{"formula": "silicon", "case": "carbon at an interstitial site (C_i), charge +1, C2v symmetry, local vibrational mode: the 2nd highest of 2", "xc": "RPBE at r2SCAN's lattice", "harmonic wavenumber (64-site cell) [cm-1]": 865}